Computed values

Q: What does r²SCAN give for barium zirconium oxide (#221) (cubic perovskite phase, loaded in tension along [100] under uniaxial-stress conditions) (remark: not checked against measurements; in r2SCAN an instability sets in before the peak)?
A: The critical engineering strain ε$_{c}$ at peak tensile stress is 22.5 %.